Compound, Space group, Case, Method, Remark, Mean electron effective mass [m_e]
Na4CdAs2, R-3m, -, hybrid DFT (HSE06), -, 0.17
KLiSn4Cl10, I422, -, DFT (PBEsol), -, 0.54
Pb3Sn2Se2Te3, C2/m, -, HISS, doubtful, 0.14
tristrontium aluminate, I4/mmm, -2.4% biaxial strain in the (100) plane, DFT (LDA), -, 0.57
Sn2BaTe3, P-3m1, -, DFT (PBEsol), -, 0.22
FeSi2, Cmce, at 2 GPa, DFT (PBEsol), doubtful: two programs disagree under PBEsol, 5.17
C18H10Cl2O2S2, P-1, at 1 GPa, r2SCAN+D3(BJ), doubtful, 4.94
FeRb2Se2, Ibam, -, r2SCAN+rVV10, doubtful, 1.88
elemental nitrogen, Immm, at 4.5 GPa, TASK, -, 1.50
La2MgCaO5, Immm, -, rSCAN, doubtful, 1.19
Sc4CdSb4Se, R3m, on the lattice of CdAl4Sb4Se, DFT (PBEsol), -, 1.51
Pb2Zn2SSe2Te, Amm2, -, DFT (PBEsol), doubtful, 0.32